First-principles data

Task: estimate the r²SCAN+rVV10//rev-vdW-DF2 result for the reaction Mo(cyclo[CCHCHCHCH])* → Mo* + cyclo[CCHCHCHCH]* on Mo/Si-terminated tetragonal MoSi2(110) (remark: this method puts whole depositions too far uphill).
Answer: ΔE_rxn (species adsorbed separately) 1.53 eV

Task: estimate the GGA-PBEsol result for tantalum at the Σ7 (321)[-111] symmetric tilt grain boundary in fcc iridium (A = 0.83 nm² per solute) (remark: the same calculation in r2SCAN missed its lab check).
Answer: solute binding energy at the most stable site relative to a substitutional site in bulk Ir, negative if bound -0.19 eV